DFT results

Formula	System	Functional	Remark	Result
wurtzite MgO with 8 Zn on Mg sites in a 16-formula-unit supercell	one special quasirandom structure, stress-free	r²SCAN+rVV10	not checked against measurements; the wurtzite cell's phonons weren't tested	energy above the rock-salt phase 58.4 meV per formula unit
amorphous gallium zinc oxide with an atomic Ga:Zn ratio of 5:1	Ga atom (bonded to 5 O; 3.65 Å from the defect) at an O vacancy holding one H (charge +1; as H on metal; the missing O was bonded to 3 Ga; nearest metals Ga at 1.9 Å, Ga at 2.0 Å, Ga at 2.1 Å, Ga at 3.0 Å and Ga at 3.5 Å)	r2SCAN	such values missed their lab check; a learned potential made the glass	C_Q (e²qQ/h) of ⁷¹Ga 9.8 MHz; η (EFG) 0.60
(101) surface of α-cristobalite SiO₂ with a single-silanol density of 4.9 nm⁻²	N atom (in C2H7NOSb; bonded to 2 C and Sb; accepting an H bond from O) of the adsorbed product of the step O-Sb(NMe2)2* + H2O → O-Sb(NMe2)(OH)* + HNMe2 (earlier: Sb(NMe2)3 binds at O-H and loses NMe2 as HNMe2), adsorbate coverage of 0.61 per nm²	r²SCAN on r²SCAN+rVV10 geometries	the product may have lower forms	ground-state partial charge on N from Bader analysis -1.28 e
the gas-phase protolysis SiH2IN(CH3)2 + HI → SiHI2N(CH3)2 + H2	-	PBE0-D3(BJ)//ωB97X-D3(BJ)	the same calculation in ωB97M-V missed its lab check on activation energies	enthalpy barrier at 298 K with respect to the free reactants on the singlet potential energy surface 109.4 kJ/mol